Computed values

interstitial H in amorphous InGaZnO4, charge -1, as a hydroxyl whose O is bonded to Ga at 1.92 Å, Zn at 1.98 Å, with the next O 1.71 Å from H | r2SCAN (remark: a learned potential made the glass; this method's wavenumbers just missed their lab check) | O-H stretching frequency in the harmonic approximation: 3321 cm⁻¹ | d(O–H): 0.983 Å | net charge on H by Bader partitioning: 0.61 e